DFT results

| compound | space group | functional | result |
|---|---|---|---|
| V-Mn-Co compound V4Mn3Co | Pmmm | r²SCAN | Vzz at the Co nucleus 0.68 ×10²¹ V/m²; η of the EFG at Co 0.10; unsigned quadrupole coupling constant (QCC) of Co 6.88 MHz; highest NQR transition frequency for Co 1.47 MHz |
| barium lutetium oxide (Ba3Lu2O7) | I4/mmm | r²SCAN | Vzz at the Lu nucleus 8.72 ×10²¹ V/m²; η of the EFG at Lu 0.00; unsigned quadrupole coupling constant (QCC) of Lu 736 MHz; highest NQR transition frequency for Lu 158 MHz |
| rubidium potassium lanthanum chloride (Rb2KLaCl6) | P21/c | r2SCAN+rVV10 | Vzz at the Rb nucleus -1.97 ×10²¹ V/m²; η of the EFG at Rb 0.85; unsigned quadrupole coupling constant (QCC) of Rb 6.36 MHz; highest NQR transition frequency for Rb 3.54 MHz; Vzz at the K nucleus 0.60 ×10²¹ V/m²; η of the EFG at K 0.70 |
| Sc6Zn2ON | Fm-3m | r²SCAN | Vzz at the N nucleus 0.00 ×10²¹ V/m² |